{"compound": "hexagonal RhBe3", "space_group": "P63/mmc", "system": "NM calculation", "method": "DFT-r2SCAN", "volume [Å^3/atom]": 9}
{"compound": "monoclinic Y2ZrO5", "space_group": "C2/c", "method": "DFT-r2SCAN", "magnetic moment [μB/atom]": 0.0}
{"compound": "cubic Rb2NiBr6", "space_group": "Fm-3m", "method": "DFT-PBEsol", "fully quasi-harmonic average linear thermal expansivity at room temperature using the PBEsol functional [ppm/K]": 109.9, "absolute ratio of negative- to positive-Grüneisen mode contributions to thermal expansion at room temperature (PBEsol) [%]": 0.0}
{"compound": "tetragonal KPt2O4", "space_group": "I41/a", "method": "DFT-PBEsol", "density ρ [g/cc]": 8.01, "total DOS at the Fermi energy [per eV per atom]": 0.70}
{"compound": "triclinic Sr2Lu6O11", "space_group": "P1", "method": "DFT-HSE06", "heat of formation [eV/atom]": -3.4}
{"compound": "trigonal Bi3Te3Cl2F", "space_group": "P31m", "method": "r2SCAN+rVV10", "density ρ [g/cc]": 6.32, "formation energy with respect to competing phases [meV per atom]": 55, "atomisation energy per atom [eV/atom]": 2.94}
{"compound": "CsC2N3", "space_group": "P1", "method": "DFT-HSE06", "theoretical band gap [eV]": 3.4}
{"compound": "hexagonal RbCrH3", "space_group": "P63/mmc", "method": "r2SCAN+rVV10", "theoretical lowest direct bandgap [eV]": 0.51}
{"compound": "triclinic Hg9O6Br2", "space_group": "P-1", "method": "DFT-HSE06", "theoretical band gap [eV]": 2.1}
{"compound": "triclinic PtICl", "space_group": "P-1", "method": "r2SCAN+rVV10", "volume [Å^3/atom]": 28}
{"compound": "orthorhombic SrLaTcN4", "space_group": "Pnma", "method": "the RPA on the volume (on PBEsol's orbitals)", "V_0 (RPA) [Å^3/atom]": 15.59}
{"compound": "monoclinic CaBeCO2F4", "space_group": "C2", "method": "DFT-r2SCAN", "heat of formation [eV/atom]": -3.0}